Formula; System; Theory; Remark; q_Bader of that O [e]
interstitial O in amorphous In-Ga-Zn oxide (In:Ga:Zn = 1:3:2); charge -1, with O bonded to Ga at 1.89 Å, Ga at 1.91 Å, Zn at 2.06 Å; r2SCAN; "a learned potential made the glass; a lower form of another sort isn't counted"; -1.12